Simulation summary

| Formula | Symmetry | Functional | Result |
|---|---|---|---|
| monoclinic KBS₄O₁₄ | Cc, #9 | DFT (r2SCAN) | bulk over shear modulus 1.81; longitudinal sound speed 3.08 km/s; transverse sound speed 1.73 km/s; mean sound speed 1.93 km/s; Debye temperature 235 K; minimum lattice thermal conductivity 0.61 W/(m K) |
| tetragonal Fr₄Ca₃H₁₀ | I4/mmm, #139 | r²SCAN shifted to the HSE06 gap | onset of direct absorption at 1 per μm 3.76 eV; calculated onset above band gap 0.00 eV; onset of direct absorption at 10 per μm 4.32 eV; direct absorption at 589 nm 0.00 per μm; efficiency of an ideal solar cell 0.5 μm thick by direct absorption 0.3 % |
| monoclinic Cs₃AlTe₃ | P2₁/c, #14 | r²SCAN+rVV10 | band centre from the valence band top (filled shells, Te 5p) -1.00 eV |
| monoclinic Pd₇Pt₅ | C2/m, #12 | DFT (r2SCAN) | absorption of a small sphere in water (400 to 700 nm) 13 μm²/μm³; absorption of a small sphere in water (700 to 1350 nm) 1.8 μm²/μm³ |
| triclinic C₁₁H₁₀N₂O₅S | P1̄, #2 | r²SCAN+rVV10 | distance to the next valence band 0.09 eV |
| orthorhombic V₂MoMn₃B₄ | Amm2, #38 | DFT (r2SCAN) | electrons per atom (filled shells, B 2p) 2.7; band centre from the Fermi level (filled shells, B 2p) -4.25 eV |
| YAg6Al6 | Immm | DFT (r2SCAN) | energy of formation -0.19 eV per atom |
| TlCaBrCl2 | Cmcm | r²SCAN shifted to the HSE06 gap + SOC | onset of direct absorption at 1 per μm 4.49 eV; calculated onset above band gap 0.12 eV; onset of direct absorption at 10 per μm 4.86 eV; direct absorption at 589 nm 0.00 per μm; efficiency of an ideal solar cell 0.5 μm thick by direct absorption 0.0 % |
| Ca2In5Sn | Pbam | DFT (r2SCAN) | nearest neighbours (Ca–Sn) 3.26 Å; nearest neighbours (In–In) 3.28 Å |
| rhombohedral BaMgPdZn | R3m, #160 | DFT (r2SCAN) | energy of formation -0.44 eV per atom |
| monoclinic Cu₂CdGeTeSe₃ | Cm, #8 | r²SCAN+rVV10 | electrons per atom (filled shells, Cu 3d) 9.8; band centre from the valence band top (filled shells, Cu 3d) -2.13 eV; electrons per atom (filled shells, Cd 4d) 10; band centre from the valence band top (filled shells, Cd 4d) -9.08 eV; electrons per atom (filled shells, Ge 4s) 1.4; band centre from the valence band top (filled shells, Ge 4s) -10.02 eV |
| tetragonal HfPdPtCu | I4̄m2, #119 | DFT (r2SCAN) | elastic constant (C11) 250 GPa; elastic constant (C12) 173 GPa; elastic constant (C13) 162 GPa; elastic constant (C33) 293 GPa; elastic constant (C44) 94.4 GPa; elastic constant (C66) 121 GPa |
| cubic PuCoSb | F4̄3m, #216 | DFT (r2SCAN) | volume 21.8 Å³ per atom |
| orthorhombic Nb₃Pd | Cmmm, #65 | DFT (r2SCAN) | interband ε2 (3 eV) 17; interband ε2 (5 eV) 15 |
| triclinic Ce₂Rh₂Ga | P1̄, #2 | DFT (r2SCAN) | volume 20.4 Å³ per atom |
| tetragonal NaBa₄P₃O | I4/mcm, #140 | r²SCAN+rVV10 shifted to the HSE06 gap | refractive index at long wavelengths 2.63; electronic permittivity 6.90; refractive index at 589 nm 2.93; birefringence at long wavelengths 0.049; birefringence at 589 nm 0.163; onset of direct absorption at 1 per μm 1.79 eV |